Within transition-state theory on rev-vdW-DF2//r2SCAN+rVV10, the reaction HfCp(NMe2)3 → C11H22HfN3* + H* (by C-H scission; HfCp(NMe2)3 = (cyclopentadienyl)tris(dimethylamido)hafnium) at a full inhibitor layer of octylphosphonic acid (bound by OctPO3H2 → PC8H18O3* + ½ H2; 5.4 per nm²), less one molecule per cell, on bare Cu(111) (1.48 nm² cell, gas at 10 Pa) (remark: not checked against measurements; a surface atom is drawn up, over an unknown barrier; from a constrained structure, not a true saddle; its electronic state is in doubt; the reference layer relaxed to a lower form; with estimated vibrations) is found to have a log10 of the rate constant from the adsorbed state in s⁻¹ at 250 °C of -31.7.
The reaction O-H* + ZrCp(NMe2)3 → O-Zr(C5H5)(NMe2)2* + HNMe2 (ZrCp(NMe2)3 = (cyclopentadienyl)tris(dimethylamido)zirconium) at a full inhibitor layer of (dimethylamino)trimethylsilane (bound by SiMe3(NMe2) + H* → SiC3H9* + C2H7N; 2.5 per nm²), less one molecule per cell, on amorphous HfO2 with 6.7 OH/nm² (1.19 nm² cell, gas at 10 Pa) was studied in transition-state theory on optB88-vdW//r2SCAN+rVV10 (remark: not checked against measurements; a higher saddle may lie on the way; an unconfirmed saddle; one patch of a glass that a learned potential made; with estimated vibrations), where its Arrhenius parameter Ea for the rate constant from the adsorbed state at 250 °C equals 0.76 eV, its log10 of the rate constant from the adsorbed state in s⁻¹ at 250 °C equals 1.8, its lg(k_rev/s⁻¹), T = 250 °C equals 6.6 and its log10 of the reactive sticking coefficient at 250 °C equals -4.4.
Within transition-state theory on r2SCAN+rVV10, the reaction Ru(tmm)(CO)3 → Ru(tmm)(CO)2* + CO* (Ru(tmm)(CO)3 = tricarbonyl(trimethylenemethane)ruthenium) at a full inhibitor layer of 1,3-dimethylimidazol-2-ylidene (bound by IMe → C5H7N2* + ½ H2; 3.4 per nm²) on bare TiN(100) (1.78 nm² cell, gas at 10 Pa) (remark: not checked against measurements; a product has no bond to the surface, and might desorb; an unconfirmed saddle; its electronic state is in doubt; the product can fall back, so it assumes a further step that takes 1 s; with estimated vibrations) is found to have a log₁₀ of the net reaction rate per surface site (s⁻¹) at 150 °C, side reactions ignored of -11.5, a log₁₀ of the net reaction rate per surface site (s⁻¹) at 250 °C, side reactions ignored of -11.9 and a log₁₀ of the net reaction rate per surface site (s⁻¹) at 350 °C, side reactions ignored of -12.1.
Within transition-state theory on optB88-vdW//r2SCAN+rVV10, the reaction Hf(MeCp)2Me2 → C14H19Hf* + H* (by C-H scission; Hf(MeCp)2Me2 = dimethylbis(methylcyclopentadienyl)hafnium) at a full inhibitor layer of aniline (bound by aniline → C6H6N* + ½ H2; 1.9 per nm²), less one molecule per cell, on bare Ru(0001) surface (1.57 nm² cell, gas at 10 Pa) (remark: not checked against measurements; assumes that the H is carried off; with estimated vibrations) is found to have a log₁₀ of the net reaction rate per surface site (s⁻¹) at 150 °C, side reactions ignored of 4.1, a log₁₀ of the net reaction rate per surface site (s⁻¹) at 250 °C, side reactions ignored of 4.1 and a log₁₀ of the net reaction rate per surface site (s⁻¹) at 350 °C, side reactions ignored of 4.0.
Within rev-vdW-DF2//r2SCAN+rVV10, the reaction [C4H11O3Si]H* + HfCp(NMe2)3 → [C4H11O3Si]Hf(C5H5)(NMe2)2* + HNMe2 (HfCp(NMe2)3 = (cyclopentadienyl)tris(dimethylamido)hafnium) at a full inhibitor layer of butyltrihydroxysilane (bound by Si(nBu)(OH)3 → SiC4H11O3* + ½ H2; 5.4 per nm²) on bare W(110) surface (1.48 nm² cell) (remark: not checked against measurements; from a constrained structure, not a true saddle) is found to have a transition-state energy referenced to the reactants at infinite separation of 5.03 eV and a transition-state energy relative to the adsorbed state of 5.51 eV.
The reaction O-H* + NiCp2 → O-Ni(C5H5)* + CpH (NiCp2 = bis(cyclopentadienyl)nickel) at a full inhibitor layer of (dimethylamino)trimethylsilane (bound by SiMe3(NMe2) + H* → SiC3H9* + C2H7N; 2.8 per nm²), less one molecule per cell, on amorphous SiO2 with 4.1 OH/nm² (1.45 nm² cell, gas at 10 Pa) was studied in transition-state theory on r2SCAN+rVV10 (remark: not checked against measurements; one patch of a glass that a learned potential made; the slab has a lower form; with estimated vibrations), where its Arrhenius parameter Ea for the rate constant from the adsorbed state at 250 °C equals 1.14 eV, its log₁₀ of the Arrhenius prefactor for the surface reaction starting from the adsorbed state, in s⁻¹, at 250 °C equals 11.7, its log10 of the rate constant from the adsorbed state in s⁻¹ at 250 °C equals 0.8, its lg(k_rev/s⁻¹), T = 250 °C equals 5.2, its activation energy from the local Arrhenius slope for gaseous product desorption at 250 °C equals 0.83 eV and its lg(A/s⁻¹), desorption of the gaseous product, T = 250 °C equals 16.7.
The reaction [C2H4S2]H* + Ru(EtCp)2 → [C2H4S2]Ru(EtCp)* + EtCpH (Ru(EtCp)2 = bis(ethylcyclopentadienyl)ruthenium) at a full inhibitor layer of 1,2-ethanedithiol (bound by ethanedithiol + NH2* → C2H5S2* + NH3; 3.4 per nm²) on a-Si3N4 with an areal density of 4.3 per nm² for NH2 and 4.3 per nm² for NH (1.16 nm² cell) was studied in rev-vdW-DF2//r2SCAN+rVV10 (remark: not checked against measurements; its edge-sharing tetrahedra may be unusually reactive; one patch of a glass that a learned potential made; the reference layer relaxed to a lower form; the slab has a lower form), where its transition-state energy referenced to the reactants at infinite separation equals 0.93 eV, its reaction energy from the separated reactants to the adsorbed products equals -0.11 eV and its overall energy change of reaction from isolated reactants to isolated products equals 0.47 eV.